formula; space group; case; method; result; expt.
FeLa₂O₄; I4/mmm; -; AM05; calculated energy band gap 0.00 eV; -
B2 AuZn; -; -; MS2; "D(E) averaged from about 0.2 eV below to about 0.2 eV above E_F 0.231 states/eV per atom; avg. Fermi velocity v_F 15.28 10⁵ m/s"; -
SnO2; Pbca; -; HSEsol; calculated direct band gap 2.528 eV; SnO2 (P42/mnm): band gap 3.6 eV (n-type)
LiNaO₆Ta₂; R32; +1.5% strain applied along the [11̄00] axis; DFT (PBE); mean lateral strain ε_lat -0.305 %; -